DFT results

At the HSE06 level, the (100) face of CaTl2I4 [C2/m] (thickness t = 13.0 Å) (remark: doubtful: the cells may differ in a second way, such as a distortion that only some of them made, so their differences needn't come from the stated change) shows an electron affinity of 2.82 eV. At the vdW-DF3-opt2 level, a (100) film of PdF4 (about 12 Å thick) shows an electron affinity of 8.86 eV. At the LDA level, the (110) face of WTiO4 [Pmc21] (thickness t = 3.6 Å) shows an electron affinity of 4.88 eV. According to r2SCAN+D4, the (10-10) face of wurtzite cadmium(II) selenide [P63mc] (thickness t = 11.2 Å) has an electron affinity of 4.40 eV. In the lab, CdSe (P63mc) shows an electron affinity of 4.95 eV (approximate value). According to optB86b-vdW, a sheet of SnGeS3 [P21/c] (2 layers thick) has an electron affinity of 3.98 eV. According to HSE06, S-site Se (Se_S) in a sheet of NbS2H (1 in every 18 substituted) (remark: doubtful) has an electron affinity of 4.00 eV. According to LDA, the (100) face of ordered Cd0.2Hg0.8S0.4Se0.6 [I-4m2] (thickness t = 4.3 Å) has an electron affinity of 4.22 eV. According to sX-LDA, the (100) face of K4AgCl5 [I4] (thickness t = 14.3 Å) has an electron affinity of 2.21 eV. At the r2SCAN level, the (001) face of ordered Si0.5Sn0.5 [Fmmm] (11.0 Å layer with hydrogen surface passivation) shows an electron affinity of 4.02 eV. At the sX-LDA level, the (010) face of ordered MgS0.2Se0.8 [Immm] (thickness t = 8.1 Å) shows an electron affinity of 3.69 eV. At the BEEF-vdW level, the (001) surface of ScCuSe2 [C2/m] (11.7 Å film) shows an electron affinity of 4.08 eV. At the r2SCAN+D3(BJ) level, a sheet of ScSiSe3 shows an electron affinity of 4.86 eV. According to MS-PBEl, the (010) surface of Pb2CdSeTe2 [Imm2] (9.3 Å film) has an electron affinity of 3.90 eV. According to HISS, the (100) face of lithium indium disulfide (LiInS2) [Pna21] (thickness t = 10.3 Å) has an electron affinity of 3.75 eV. According to r2SCAN, a (100) film of Zn2Ge3O8 (~10 Å thick, indexed on the ordered crystal's axes, outermost Zn replaced by Mg) has an electron affinity of 2.07 eV. According to HSE06+D3, a sheet of ZrF4 [Ccce] (2 layers) has an electron affinity of 3.61 eV. According to PBEsol, the (100) surface of SrCl4 [P-1] (5.1 Å film) has an electron affinity of 4.87 eV. According to HISS, the (010) face of ordered Cd0.8Hg0.2Se0.2Te0.8 [Cm] (thickness t = 9.1 Å) has an electron affinity of 3.81 eV. According to r2SCAN, a (10-11) film of AlP3 (thickness of about 10 Å, with substitution of the outermost Al by In) has an electron affinity of 3.72 eV. According to WC, the (0001) face of Ba3CrN3 [P63/m] (thickness t = 5.4 Å) has an electron affinity of 0.35 eV. According to WC, the (11-20) surface of InSbTe2 [R3m] (8.6 Å film) has an electron affinity of 3.94 eV. According to HSE06+D3, a sheet of Te2As2Se [R-3m] (1-layer-thick film) has an electron affinity of 3.92 eV. According to WC, the (110) face of Rb2CoO3 [Cmce] (thickness t = 7.8 Å) (remark: not the ground state) has an electron affinity of 2.77 eV. At the LDA level, the (110) face of Li2CaBr4 [C2/m] (thickness t = 16.2 Å) shows an electron affinity of 2.99 eV.